Fr2 I6 Th1 (10-10) (space group P-3m1, no. 164), 14.5 Å film by HISS → electron affinity (EA) 2.12 eV
Br1 Lu1 O1 (space group R-3m, no. 166), 2D slab, 1 layer by HSE06+D3 → electron affinity (EA) 2.82 eV
Br6 Ge2 Pb1 (space group C2/m, no. 12), 2D slab, 1 layer by HISS → electron affinity (EA) 4.01 eV
Ni1 S2 (space group P21/c, no. 14), 2D slab, 4 layers by LDA → electron affinity (EA) 4.96 eV